{"compound": "C2 Ge1 Pb3", "space_group": "#156", "system": "(11-20) surface plane, slab thickness = 4.0 Å", "method": "DFT-LDA", "electron affinity (EA) [eV]": 4.42}
{"compound": "zinc gallium sulfide", "space_group": "#166", "system": "atomically thin sheet, 1L", "method": "DFT-LDA", "electron affinity (EA) [eV]": 4.34}
{"compound": "Pt1 S1 Se1", "system": "atomically thin sheet", "method": "PW91", "remark": "doubtful", "electron affinity (EA) [eV]": 4.89}
{"compound": "monoclinic HfO2", "space_group": "P21/c", "system": "(010) surface, 10.3 Å film", "method": "GGA-PBEsol", "electron affinity (EA) [eV]": 1.78, "measured": "HfO2 (phase not stated): electron affinity = 2.5 eV"}